{"compound": "CuCrO2", "space_group": "R-3m", "method": "PBE+U", "magnetic moment per atom [Bohr magnetons per atom]": 0.0}
{"compound": "AsRbSr", "space_group": "P4/nmm, no. 129", "method": "r2SCAN", "volume per atom [A^3/atom]": 40}
{"compound": "strontium manganese trioxide", "space_group": "Pm-3m, no. 221", "method": "r2SCAN+rVV10", "enthalpy of formation [eV/atom]": -2.7}
{"compound": "BiCaK", "space_group": "P4/nmm, no. 129", "method": "r2SCAN", "D_calc [g/cm³]": 3.91, "decomposition energy (negative if stable) [meV/atom]": -76}